DFT results

Compound; Space group; System; Theory; Result
orthorhombic CdZnSb4; F222, No. 22; -; PET-OMat-S (machine-learned potential); K0 30 GPa
orthorhombic Fe3Co; Cmmm, No. 65; -1.5% uniaxial strain along [010]; MEAM (force field); volume per atom 11.5 A^3/atom